Simulation summary

formula & symmetry & theory & remark & result \\
\hline
Hf$_5$Sc & P-62m & PBEsol & - & heat of formation 0.0 eV atom⁻¹ \\
Al5C3N & P63mc & r2SCAN+D3(BJ)-ATM & - & average ε$_∞$ 6.476; n$_∞$ (orientational average) 2.545 \\
Pt2CdGa2 & P-3m1 & SCAN & - & density of electronic states g(E) within roughly 0.2 eV on either side of the Fermi level 0.330 states/eV per atom \\
HfCu$_2$MgTe$_4$ & I-42m & PET-OMat-S (machine-learned potential) & - & heat of formation -0.4 eV atom⁻¹ \\
InAlGa2As4 & I-4 & evGW0@r2SCAN & - & calculated bandgap 1.6 eV \\
AlCuFe & P4/nmm & r2SCAN & without LO-TO splitting & maximum zone-center phonon frequency (no LO-TO splitting) 315 cm-1 \\
AgAuMg$_6$ & I4/mmm & PET-OMat-S (machine-learned potential) & without LO-TO splitting & maximum zone-center phonon frequency (no LO-TO splitting) 249 cm-1 \\
AgC$_{2}$CuV$_{4}$ & P$\bar{6}$m2 & PET-MAD-S 1.6 (machine-learned potential) & - & lowest optical phonon frequency at Γ (imaginary shown as negative) 57.26 cm-1 \\